Computed values

r²SCAN+rVV10 gives a freestanding HfO$_2$ membrane with (010) faces and 5 cation layers, derived from the centrosymmetric Pbcn polymorph (indexed on a 4.9 × 5.7 × 5.2 Å cell, bare) (remark: not checked against measurements) a mean cation Bader charge in cation layer 1 (counted from the surface, mean of both faces) of 2.59 e, a mean cation Bader charge in cation layer 2 (counted from the surface, mean of both faces) of 2.66 e and a mean cation Bader charge in cation layer 3 (counted from the surface, mean of both faces) of 2.66 e. PBE0-D3(BJ)//ωB97X-D3(BJ) predicts that the gas-phase dissociative ionization e⁻ + Ir(EtCp)(cod) → Ir(cod) + EtCp⁺ + 2 e⁻ (cod: 1,5-cyclooctadiene) (remark: not checked against measurements; a ground state's spin is unsure) has a thermochemical threshold energy at 0 K of 12.78 eV. r²SCAN with half a core hole predicts that an O atom (neighbours In at 2.00 Å (which has 4 O), In at 2.04 Å (5 O)) in amorphous In-Ga oxide (In:Ga = 1:1) (defect-free, quenched sample 4, 1 eV broadening, energy scale calibrated to ZnO's measured peak) (remark: not checked against measurements; a learned potential made the glass) has a peak cross-section of the O K-edge absorption (1st of 4 peaks) of 0.91 Mb, a peak cross-section of the O K-edge absorption (2nd of 4 peaks) of 0.77 Mb, a peak cross-section of the O K-edge absorption (3rd of 4 peaks) of 0.77 Mb and a peak cross-section of the O K-edge absorption (4th of 4 peaks) of 0.58 Mb. rev-vdW-DF2 predicts that an ordered monolayer of the thiol C10H5F17S (R-SH → RS* + H*, R = 1H,1H,2H,2H-perfluorodecyl, H* on a surface anion) on Al$_2$O$_3$(0001) (α phase, clean surface) (2.04 molecules per nm², 2 per cell) (remark: not checked against measurements; a surface atom has sunk, which raises the work function, and another form may be as low) has a reaction energy per molecule (from the uncoated surface and the gas, negative if favourable) of -2.57 eV and a reaction energy per area (from the uncoated surface and the gas, negative if favourable) of -5.3 eV/nm².